Calculated properties

Q: What does r2SCAN+rVV10 give for La<sub>2</sub>H<sub>5</sub> in P4/nmm, #129?
A: The highest plasma frequency of any direction is 2.93 eV and the difference between the highest and the lowest plasma frequency is 1.22 eV.

Q: What does r2SCAN+rVV10 give for In<sub>4</sub>Ca<sub>3</sub>N<sub>2</sub> in I4/mmm, #139?
A: The highest plasma frequency of any direction is 6.09 eV and the difference between the highest and the lowest plasma frequency is 5.34 eV.

Q: What does r2SCAN+rVV10 give for In<sub>5</sub>HgPt<sub>6</sub> in P-6m2, #187?
A: The highest plasma frequency of any direction is 8.08 eV and the difference between the highest and the lowest plasma frequency is 5.33 eV.

Task: estimate the r2SCAN+rVV10 result for ThYCCl<sub>2</sub> in P3m1, #156.
Answer: highest plasma frequency of any direction 3.31 eV and mean plasma frequency within the layers 3.31 eV

Task: estimate the r2SCAN+rVV10 result for ThC2 in C2.
Answer: highest plasma frequency of any direction 5.77 eV and difference between the highest and the lowest plasma frequency 3.93 eV

Q: What does r2SCAN+rVV10 give for Au<sub>3</sub>AcBa<sub>2</sub>Si<sub>3</sub> in P6<sub>3</sub>/mmc, #194?
A: The highest plasma frequency of any direction is 4.70 eV and the difference between the highest and the lowest plasma frequency is 4.11 eV.

Q: What does r2SCAN+rVV10 give for MgLi<sub>6</sub>O in R-3m, #166?
A: The highest plasma frequency of any direction is 5.10 eV and the difference between the highest and the lowest plasma frequency is 4.70 eV.

Task: estimate the r2SCAN+rVV10 result for D023 Al<sub>3</sub>Hf.
Answer: highest plasma frequency of any direction 5.10 eV and difference between the highest and the lowest plasma frequency 1.42 eV

Task: estimate the r2SCAN+rVV10 result for CaIn2 in P63/mmc.
Answer: highest plasma frequency of any direction 2.34 eV and difference between the highest and the lowest plasma frequency 0.76 eV

Task: estimate the r2SCAN+rVV10 result for RhBaH<sub>2</sub> in P4/mmm, #123.
Answer: highest plasma frequency of any direction 5.99 eV and difference between the highest and the lowest plasma frequency 3.62 eV

Q: What does r2SCAN+rVV10 give for In<sub>7</sub>Pd<sub>2</sub>Pr in I4/mmm, #139?
A: The highest plasma frequency of any direction is 5.72 eV and the difference between the highest and the lowest plasma frequency is 1.66 eV.

Task: estimate the r2SCAN+rVV10 result for PdNb<sub>9</sub> in Cmmm, #65.
Answer: highest plasma frequency of any direction 7.83 eV and difference between the highest and the lowest plasma frequency 3.56 eV

Q: What does r2SCAN+rVV10 give for Zn<sub>2</sub>Ca in Imma, #74?
A: The highest plasma frequency of any direction is 5.10 eV and the difference between the highest and the lowest plasma frequency is 0.90 eV.

Task: estimate the r2SCAN+rVV10 result for Ga<sub>3</sub>Ti<sub>2</sub> in P4/m, #83.
Answer: highest plasma frequency of any direction 3.89 eV and difference between the highest and the lowest plasma frequency 0.94 eV

Q: What does r2SCAN+rVV10 give for BiPd<sub>5</sub>CsS<sub>2</sub> in P4/mmm, #123?
A: The highest plasma frequency of any direction is 4.49 eV and the difference between the highest and the lowest plasma frequency is 3.85 eV.

Task: estimate the r2SCAN+rVV10 result for Cd3In in Pm-3m.
Answer: highest plasma frequency of any direction 9.67 eV and difference between the highest and the lowest plasma frequency 0.00 eV